Calculated properties

With vdW-DF, we obtain for orthorhombic AlAsBN (Amm2) (remark: doubtful) a harmonic mean of the directional hole effective masses of 0.378 m₀.
Calculations on tetragonal Mg2NbPd3 (P4/mmm) with DFT-HSE06 yield a V/N of 15.7 Å^3/atom.
Calculations on PbSiGe2 (C2/m) (+1% uniaxial strain along [010]) with PET-OMat-S (machine-learned potential) yield a min. optical phonon freq. at Γ (imag. as negative) of 28.20 cm-1.
With DFT-PBEsol, we obtain for rhombohedral CGe3HfSi3 (R3m) a K0 of 97 GPa.
Calculations on La4PSbBi2 (P2/m) with DFT-HSE06 yield a calculated E_gap of 0.00 eV.
With PBE0, we obtain for trigonal Ag2F6Pd (P-31m) a calculated E_gap of 3.00 eV.
Calculations on NiPtAl2 (Fm-3m) with DFT-HSE06 yield a K0 of 187 GPa.
Calculations on rhombohedral AlAu2Ca (R-3m) with HSE12 yield a calculated E_gap of 0.00 eV.
With MEAM (force field), we obtain for tetragonal Fe2MnNi (I4/mmm) a K0 of 157 GPa.
Calculations on monoclinic GeNb2O8Sr (C2/m) with DFT-r2SCAN yield a min. optical phonon freq. at Γ (imag. as negative) of 61.00 cm-1, a ⟨ε∞⟩ of 3.377 and a long-wavelength refractive index n∞ averaged over polarisation directions of 1.838.
With DFT-PBEsol, we obtain for rhombohedral ordered Cd0.5Zn0.5S (R3m) (strained +1.5% in shear between [0001] and [11-20]) (remark: without LO-TO splitting) a top zone-centre optical mode of 334 cm-1.
With r²SCAN+D4, we obtain for triclinic CuLu3O6 (P-1) (remark: without LO-TO splitting) a top zone-centre optical mode of 654 cm-1.
With rev-vdW-DF2, we obtain for monoclinic LaNbO6Sr2 (C2/m) a ΔHf of -3.26 eV/atom.
Calculations on orthorhombic AlGaSc (Pmma) with PET-MAD-S 1.6 (machine-learned potential) yield a ΔHf of -0.55 eV/atom.
With DFT-r2SCAN, we obtain for Ba3SrH6Br2 (Cm) a ΔHf of -1.18 eV/atom.
Calculations on rhombohedral LaN2Ti (R-3m) with DFT-PBEsol yield a V/N of 12.6 Å^3/atom.